r2SCAN predicts that a (101) slab of CaCuF4 (space group I4/mcm, tetragonal) (top layer F, then Cu, from the bulk band edges) has an ionization potential of 7.48 eV.